Computed values

La2ScGa2 (space group C2/m) by r2SCAN => shortest Ga–Ga bond length 2.59 Å, minimum Sc–Ga interatomic distance 2.79 Å, minimum La–Ga interatomic distance 3.25 Å
LiBiB2O5 (space group C2/c) by r2SCAN => Vzz(Li) 0.24 ×10²¹ V/m², asymmetry parameter of the electric field gradient at Li 0.10, magnitude of CQ(Li) 0.228 MHz, highest NQR transition frequency for Li 0.114 MHz, Vzz(Bi) -36.4 ×10²¹ V/m², asymmetry parameter of the electric field gradient at Bi 0.56
ScAl2F9 (space group P-3m1) by r2SCAN => shear modulus G 63.9 GPa, Young's modulus 163 GPa, transverse contraction ratio 0.28, ρ 2.85 g/cm³, K 121 GPa, A^U 2.2
Sc5Pd4Ga (space group P4/mmm) by r2SCAN => formation energy from the elements -0.9 eV per atom
Mg3ZnGa (space group C2/m) by r2SCAN => plasma frequency 6.45 eV, RMS Fermi velocity 10.1 ×10⁵ m/s, ρ0λ product 12.5 ×10⁻¹⁶ Ω m², lowest plasma frequency ωp 5.38 eV, maximum plasma frequency 7.71 eV, ρλ along the most favorable axis 9.49 ×10⁻¹⁶ Ω m²
Zr3Co3Ge3H2 (space group P-62m) by r2SCAN => average QTAIM atomic volume of Zr 13.0 Å^3, average QTAIM atomic volume of Co 13.5 Å^3, average QTAIM atomic volume of Ge 17.8 Å^3, average QTAIM atomic volume of H 4.3 Å^3
CuInUTe3 (space group Cmcm) by r2SCAN+rVV10 => formation energy from the elements -0.6 eV per atom
C10H14B2Cl4MnN2O4 (space group P-1) by r2SCAN+rVV10 => shear modulus G 9.0 GPa, Young's modulus 23.8 GPa, transverse contraction ratio 0.33, ρ 1.88 g/cm³, K 18.5 GPa, A^U 7.9
ScNiZn4 (space group C2/m) by r2SCAN => calculated bandgap 0.0 eV
(H3O)F (space group Pnma) by r2SCAN+rVV10 => electron effective mass along b 0.52 m₀, me*[001] 0.54 m₀, electron effective mass along a 0.56 m₀
Sc2Pd2Au (space group P4/mbm) by r2SCAN => reflectivity (450 nm) 44 %, reflectivity (550 nm) 43 %, reflectivity (633 nm) 49 %, reflectivity (650 nm) 49 %
Sr2PdCu3Ga4 (space group P-4m2) by r2SCAN => unscreened free-carrier plasma energy ħω_p 5.41 eV, smallest eigenvalue of the unscreened plasma frequency tensor 4.11 eV, energy of the lowest plasmon mode 12.62 eV, localized surface plasmon resonance quality factor −ε1/ε2 at 633 nm 1.4, solar-weighted absorptance of an optically thick sample 27 %, luminous transmittance T_lum for a 10 nm thin film 36 %
C9H12N2O5 (space group P21) by r2SCAN+rVV10 => valence-band separation Ev1 − Ev2 0.07 eV
LiAgMn2Cl6 (space group R3) by r2SCAN + SOC => anisotropy constant K -0.026 MJ/m³, magnetocrystalline anisotropy energy -0.017 meV per magnetic atom
Ag2BiAlS4 (space group Pmn21) by r2SCAN + SOC => valence-band spin splitting Δv 0.00 meV, conduction-band spin splitting 91 meV
Y4BiSe3 (space group Cmmm) by r2SCAN+rVV10 => average QTAIM atomic volume of Y 16.5 Å^3, average QTAIM atomic volume of Bi 40.8 Å^3, average QTAIM atomic volume of Se 32.4 Å^3